DFT results

At the DFT (r2SCAN) level, O5 Te1 Tm4 (P-3m1) shows a cell volume per atom of 15 Å³ per atom.